ωB97M-V//PBE0-D3(BJ) run on gas-phase reaction VF4 → VF3 + F (remark: unsure, as CCSD(T) disagrees) finished: bond dissociation enthalpy (BDE) at 298 K = 438.8 kJ mol⁻¹, ΔG (298 K, 1 bar) = 397 kJ mol⁻¹, ΔG (500 K, 1 bar) = 368 kJ mol⁻¹, ΔG (700 K, 1 bar) = 339 kJ mol⁻¹
LAK on r²SCAN geometries run on a-InZnO (In:Zn = 1:2), O atom (bonded to 3 In and 1 Zn; 3.58 Å from the defect) at interstitial H (charge -1; as a hydroxyl; nearest metals Zn at 2.3 Å, Zn at 2.6 Å, Zn at 2.6 Å, Zn at 2.6 Å and Zn at 2.7 Å) (remark: such values missed their lab check; a learned potential made the glass; it may ionize in a larger cell; metals trap two of the electrons, and in HSE06 such forms are almost never as stable as charge +1) finished: ¹⁷O quadrupole coupling constant (C_Q) = 1.42 MHz